First-principles data

Task: estimate the PBE result for a neutral Te vacancy (site 4 of 5) in AuSb2GaTe5 (space group P3m1) (36-atom cell).
Answer: DOS near EF (about ±0.4 eV) 0.454 states/eV per atom

Q: What does PBE give for neutral V_Ni (site 6 of 8) in GeNi₈Si₃ (space group No. 6) (24-atom host supercell)?
A: The DOS near EF (about ±0.4 eV) is 0.449 states/eV per atom.

Q: What does PBE give for CuP₃Si₂ (space group No. 156)?
A: The DOS near EF (about ±0.4 eV) is 0.373 states/eV per atom.

Task: estimate the r2SCAN result for Lu_Zr (site 2 of 6) in TiYZr₂ (space group No. 156) (4.17% Lu-doped).
Answer: DOS near EF (about ±0.4 eV) 1.151 states/eV per atom

Q: What does PBEsol give for Zn_Al (site 2 of 4) in AgAl (space group No. 6) (1/16 substitution)?
A: The DOS near EF (about ±0.4 eV) is 0.296 states/eV per atom.

Q: What does PBEsol+SOC give for CrMoN₅Nb₃ (space group No. 156)?
A: The DOS near EF (about ±0.4 eV) is 0.420 states/eV per atom.

Task: estimate the rVV10 result for neutral Hᵢ in 1T-iron(II) iodide (27-atom host supercell).
Answer: DOS near EF (about ±0.4 eV) 0.896 states/eV per atom, spin polarization near EF -82.66 %, cell spin magnetic moment 35 μ_B and largest on-site spin moment 3.396 μ_B

Task: estimate the r2SCAN result for neutral V_Si (next to 1 Co, 3 Ni and 5 Ti) in CoNiSi₂Ti₂ (space group No. 31) (24-atom host supercell) (remark: doubtful: the average over energy may be far from the value at the Fermi level itself, and can even change the other way).
Answer: DOS near EF (about ±0.4 eV) 0.741 states/eV per atom

Q: What does LDA give for a 2D slab of AsFe₂I?
A: The DOS near EF (about ±0.4 eV) is 0.665 states/eV per atom, the spin polarization near EF is -1.75 % and the largest on-site spin moment is 2.507 μ_B.

Q: What does PBE give for L12 Ni₃Pt?
A: The DOS near EF (about ±0.4 eV) is 1.467 states/eV per atom, the spin polarization near EF is -52.48 % and the largest on-site spin moment is 0.710 μ_B.

Task: estimate the GFN1-xTB (tight binding) result for 1T-titanium disulfide (space group No. 164) (at a (0001) biaxial strain of +3%) (remark: doubtful: it relaxed to a cell whose proportions differ from the given one's by over 8%).
Answer: DOS near EF (about ±0.4 eV) 0.606 states/eV per atom

Q: What does revTPSS give for CN₂Nb₂Ta (space group No. 156)?
A: The DOS near EF (about ±0.4 eV) is 0.395 states/eV per atom.